DFT results

Calculations on Zn transport along the coincidence interface of Cu(111) with TaN(0001) of WC type, N-terminated (matched at 4:3 surface cells, rotated by 30°, TaN strained by -0.6% and -0.6%) with r2SCAN (remark: this method missed its lab check; an idealized interface) yield an energy of the segregated solute minus that at its most stable site in bulk Cu of -0.05 eV. With r2SCAN, we obtain for Mn diffusion along the coincidence interface of Cu(111) with N-terminated wurtzite AlN(000-1) (matched at 13:9 surface cells, rotated by 13.9°, AlN strained by -2.2% and -2.2%) (remark: this method missed its lab check; an idealized interface; may depend on the cell's width; the cell's two interfaces act on each other across the thin layer) an energy of the segregated solute minus that at its most stable site in bulk Cu of -1.10 eV. Calculations on Sn diffusion along the coincidence interface of Cu(111) with O-terminated α-quartz SiO2(0001) (matched at 4:1 surface cells, rotated by 0°, SiO2 strained by 2.8% and 2.8%) with r2SCAN (remark: this method missed its lab check; an idealized interface) yield an energy of the segregated solute minus that at its most stable site in bulk Cu of -0.71 eV. Calculations on diffusion of Ta in the plane of the coincidence interface of Cu(111) with Si-terminated 3C-SiC(111) (matched at 13:9 surface cells, rotated by 13.9°, SiC strained by -1.4% and -1.4%) with PBEsol (remark: the same calculation in r2SCAN missed its lab check; an idealized interface) yield an energy of the segregated solute minus that at its most stable site in bulk Cu of -1.03 eV.